r2SCAN predicts that Bi2 O6 Sr1(0001) (P63/mcm) (a half-occupied layer of Sr termination above 3 O) has a calculated band gap at the surface of 1.65 eV.
r2SCAN predicts that Al2 Eu1 Ge2(0001) (P-3m1) (Al termination above Ge) has an on-site magnetic moment μ of the outermost Eu atoms of 6.79 μB.
r2SCAN predicts that a dilute O solute on B's site in Pd3B (Pnma) has a dissolution enthalpy under solute-saturated conditions of 4.21 eV and a ΔV of 4.4 Å³ per solute atom.
r2SCAN predicts that a random mixed crystal of CuGa0.75B0.25Se2 (I-42d) has a mean nearest-neighbor Ga–Se bond distance of 2.42 Å and a mean nearest-neighbor B–Se bond distance of 2.12 Å.
r2SCAN+rVV10 gives Sn at infinite dilution in Bi5 Hf1 La3 (P63/mcm) (remark: it replaces Bi; with a chemical potential of -0.48 eV for the replaced atom) an enthalpy of solution from the pure element of -0.12 eV.
r2SCAN with HSE06 band edges gives a native O interstitial (O_i) in Cs3 Li1 O16 Ti7 (P1) a no. of unpaired electrons for defect charge +2 of 2, a no. of unpaired electrons for defect charge +1 of 1, a no. of unpaired electrons for defect charge 0 of 0.00 and a no. of unpaired electrons for defect charge -2 of 0.00.
r2SCAN gives a random mixed crystal of Ni0.254Pd0.746 (Fm-3m) a V/N of 14.1 Å^3/atom.
DD-RSH-CAM predicts that a vacant Zn site (Va_Zn) in Cd2 Mg1 Se4 Zn1 (I-4) (remark: further charges may be stable) has a (0/+2) defect level above the top of the valence band of 0.84 eV, a (0/+2) defect level below the bottom of the conduction band of 2.01 eV, a (−2/0) defect level above the top of the valence band of 1.36 eV and a (−2/0) defect level below the bottom of the conduction band of 1.49 eV.
r2SCAN predicts that an electron trapped by its own lattice distortion in Ge1 Mg1 O6 Te1 (P-31c) has an E_trap of 0.22 eV, an energy level below the conduction band minimum of 1.67 eV, a distortion energy E_dist of 1.45 eV and an activation energy for hopping of 0.22 eV.
r2SCAN+rVV10 with HSE06 band edges gives interstitial H (H_i) in F1 S2 Sb1 Sr1 (P-1) (in the growth that favours it most) (remark: further charges may be stable) an E_f(q = +1, EF = E_VBM) of -0.26 eV and an E_f(q = -1, EF = E_VBM) of 3.43 eV.
r2SCAN gives the (0001) surface of PdHfF6 (R-3) (ending in half a plane of Pd over 3 F) a calculated band gap at the surface of 1.94 eV.
r2SCAN gives interstitial H paired with a vacant O site (H_i–Va_O) in sinoite (disilicon dinitride oxide) (remark: the atom fills the vacancy) a (−1/+1) defect level above the top of the valence band of 3.08 eV.
r2SCAN predicts that Sc11 Si10(101) (I4/mmm) (Sc termination above Sc, Si and 2 Si and, on the other side, Si termination above 4 Sc) has an avg. surface energy γs of 1.50 J/m² and a directionally averaged mean tensile surface stress f of 1.1 N/m.
HSE06 gives Fe2 In1 O4(30-1) (P2/c) (O (out of InO2) termination above Fe, O (out of InO2), Fe, O, InO (out of InO2), O, Fe, O, InO (out of InO2) and O, from the bulk band edges) an ionisation energy of 4.65 eV.
r2SCAN predicts that Ag2 Ba1 S4 Sn1(001) (I222) (Ag termination above 2 S) has an outward shift δz of outer Ag atoms with respect to mid-slab of -0.20 Å.
HSE06 predicts that the (001) surface of SrMn(SeO3)2 (P21/c) (ending in MnSeO over half a plane of O, half a plane of O and O, from the bulk band edges) has an electron affinity (EA) of 1.05 eV.
r2SCAN+U gives F6 Ni1 Pd1 (R-3) a net magnetic moment μ of 0.25 μ_B/atom. Measurements on F6 Ni1 Pd1 (R-3) find a saturation moment per atom of 0.177 μB (LiSbF6 type, 4.2 K, magnetization vs 1/H).
r2SCAN gives Bi1 Hf1 O6 Sb1(10-10) (P-31c) (Sb (out of HfSb) termination above a half-occupied layer of O, a half-occupied layer of O, Hf (out of HfSb) and Bi2O4, from the bulk band edges) an ionisation energy of 5.87 eV.
r2SCAN gives interstitial F paired with C incorporated on the Ga sublattice (F_i–C_Ga) in gallium(III) nitride (remark: C_Ga–F_i can rearrange into a lower defect; F_i can rearrange into a lower defect) an E_bind (C_Ga^• + F_i^× -> (C_Ga-F_i)^•, isolated defects minus complex) of 1.70 eV and an E_bind (C_Ga^• + F_i′ -> (C_Ga-F_i)^×, isolated defects minus complex) of 1.46 eV.
r2SCAN+rVV10 predicts that K1 Nb1 Pd1 Te3(100) (P21/m) (K termination above Te) has a workfunction of 2.29 eV.
HSE06 predicts that the (101) surface of La5CuTi2O7S5 (Pnma) (ending in S (out of LaS) over La (out of LaS) and OS, from the bulk band edges) has an ionisation energy of 5.48 eV.
r2SCAN with HSE06 band edges predicts that F incorporated on the O sublattice (F_O) in strontium metaborate (Pbcn) (site 8d at 0.09 0.24 0.59, in the growth that favours it most) has a formation energy with the Fermi level at midgap of 0.91 eV.
r2SCAN gives Ba2 O10 P2 U1(20-1) (C2/m) (Ba termination above O, from the bulk band edges) an electron affinity (EA) of 3.12 eV.
r2SCAN+rVV10 with HSE06 band edges predicts that C18H6F6N2O4 (P21/c) has a p-type limit of EF − EV of 1.23 eV and a depth of the n-type pinning level below EC of 0.98 eV.